Calculated properties

Cu₂SSeSiTe₂Zn (space group Cm) by DFT-LDA (remark: doubtful: the gap is so narrow that the bands may be crossed or inverted) -> calculated smallest direct gap 0.105 eV
AlF₅KRb (space group Pmmm) by r²SCAN+D3(BJ)-ATM -> volume 16.8 Å³/atom
CrNbTa (space group Imma) by MACE-MPA-0 (machine-learned potential) -> bulk modulus 202 GPa
C₂Nb₄SnZn (space group P-6m2) by SevenNet-0 (machine-learned potential) -> shear modulus (Hill average) 44.53 GPa, Young's modulus (Hill average) 121.8 GPa, elastic constant C11 221.3 GPa, elastic constant C12 119.0 GPa, elastic constant C13 122.6 GPa, elastic constant C33 202.8 GPa
HfNbTa (space group Imma) by r²SCAN+SOC -> density of states within about 0.2 eV of the Fermi level 1.749 states/eV per atom
PbV2O6 (space group C2/m) by r2SCAN meta-GGA (remark: without LO-TO splitting) -> top optical phonon 978 cm-1
Ti2SSeTe2 (space group P3m1) by rVV10 -> elastic constant C33 44.70 GPa, elastic constant C44 9.09 GPa, Poisson's ratio (Hill average) 0.274
Au5Sn (space group R32), at 5 GPa by r2SCAN meta-GGA -> lowest optical phonon at the zone centre (negative if imaginary) 40.35 cm⁻¹
PbCd3S4 (space group Cm) by DFT (PBEsol) -> calculated smallest direct gap 1.849 eV
MgTiCu4 (space group F-43m) by DFT (PBEsol) -> phonon-limited resistivity at 300 K 35.2 μΩ cm
IrMo (space group P4/mmm) by MS2 -> density of states within about 0.2 eV of the Fermi level 0.498 states/eV per atom, mean Fermi velocity 7.444 10⁵ m/s
CrCuSe₂ (space group R3m), at 10 GPa by DFT (PBEsol) -> density of states within about 0.2 eV of the Fermi level 0.281 states/eV per atom, mean Fermi velocity 2.294 10⁵ m/s, spin polarisation near the Fermi level 27.02 %, largest spin moment on one atom 2.694 μB
perovskite AlCTi₃, ε_[110] = +0.75%, uniaxial by r2SCAN meta-GGA -> density 4.174 g/cm³, mean distance to the nearest neighbour 2.256 Å, shortest distance from C to its first shell of neighbours 2.081 Å, longest distance from C to its first shell of neighbours 2.089 Å, mean transverse strain -0.182 %
CoCu5 (space group Cmmm) by DFT (PBEsol) -> density of states within about 0.2 eV of the Fermi level 0.846 states/eV per atom, spin polarisation near the Fermi level -62.83 %, largest spin moment on one atom 1.276 μB
AgCsMgS₂ (space group Cmme), biaxial ε_∥ = -1.5%, (010) plane by HSE06 hybrid DFT -> volume 27.7 Å³/atom
La₂MgO₆Ti (space group C2/m), +2.4% [001] uniaxial strain, lateral dimensions fixed by HSE06 hybrid DFT -> calculated band gap 4.84 eV